Crystal & Symmetry & Case & Theory & Remark & Result & observed \\
\hline
ZrTi3Si2Ge2 & Pm, no. 6 & - & revPBE & doubtful: it includes the strain energy of another functional's geometry & heat of formation -0.65 eV per atom & - \\
BiRuO3 & R3c, no. 161 & +3% biaxial strain in the (0001) plane & MACE-MPA-0 (machine-learned potential) & - & mean atomic volume 13.0 Å³ per atom & - \\
antimony triiodide (SbI3) & - & two-dimensional (2D) nanosheet, +0.8% biaxial strain in its plane & HSE06@PBE & - & computed energy gap 2.82 eV & - \\
Ru6Ge2Si & P-6, no. 174 & -0.5% biaxial strain in the (0001) plane & PW91 & - & mean atomic volume 14.2 Å³ per atom & - \\
MgAgZnPb & F-43m, no. 216 & - & SevenNet-l3i5 (machine-learned potential) & - & elastic constant C11 46.28 GPa; elastic constant C12 52.08 GPa; elastic constant C44 1.63 GPa & - \\
Hf2S3Se & P3m1 & - & PET-OMat-S+D3(BJ) (machine-learned potential) & - & heat of formation -1.61 eV per atom & - \\
moganite (silica) & C2/c, no. 15 & +1% uniaxial strain along [001] & r²SCAN & - & electron effective mass m* 0.50 m0 & SiO2 (amorphous): electron mass 0.5 m_e (film, tunnelling effective mass, thermally grown thin oxide, Fowler-Nordheim tunnelling) \\
Pb3Zr2TiO9 & Pm, no. 6 & +1.6% biaxial strain in the (010) plane & r²SCAN & - & d_max from Zr to its first coordination shell 2.336 Å; strain perpendicular to the (010) plane -1.182 % & - \\
CuCrS2 & R3m & +3% biaxial strain in the (0001) plane & PET-OMat-S (machine-learned potential) & - & elastic strain energy 13.65 meV per atom; average of the two in-plane principal stresses (tension taken as positive) 4.327 GPa & - \\
TaVS5 & Pm, no. 6 & at 1 GPa & SCAN & - & magnetic moment 0.01 μ_B/atom & - \\
CsRbW4N12 & F-43m, no. 216 & - & GGA-PBEsol & - & heat of formation 0.46 eV per atom & - \\
BiVP2Br2 & P-6m2, no. 187 & - & DFT-LDA & - & heat of formation -0.42 eV per atom & - \\
AgGaOSe & R3m, no. 160 & - & GGA-PBE & - & mean atomic volume 16.2 Å³ per atom & - \\
NbMoTiVSi4 & Pmm2, no. 25 & -2.4% biaxial strain in the (010) plane & GGA-PBEsol & - & near-Fermi-level density of states (DOS, window half-width ≈ 0.2 eV) 0.549 states/eV per atom; elastic strain energy 13.11 meV per atom; average of the two in-plane principal stresses (tension taken as positive) -6.295 GPa & - \\
HfZrC2 & P4/mmm & +1% uniaxial strain along [001] & r²SCAN & - & near-Fermi-level density of states (DOS, window half-width ≈ 0.2 eV) 0.119 states/eV per atom & - \\
Sn2GeSiO8 & Cmm2, no. 35 & - & GGA-PBEsol & - & lattice parameter a 6.407 Å; b lattice parameter 6.422 Å; lattice parameter c 6.027 Å; density 6.241 g cm⁻³; mean nearest-neighbour distance 1.874 Å & - \\